DFT results

When ditungsten trinitride (space group P63/mmc) is calculated with DFT-r2SCAN, the density is 11.80 g cm⁻³, the E_compound − E_competing phases is 376 meV per atom, the E_coh is 6.25 eV atom⁻¹ and the DOS(E_F) is 0.37 per eV per atom.

We ran DFT-r2SCAN on a dilute O solute in Al4HfC4 (space group P-3m1) and found that its E_sol(O_C) is -5.88 eV, its ΔH_sol(O on C site) at saturation is -0.62 eV and its O_C defect relaxation volume ΔV_rel is -4.3 Å^3.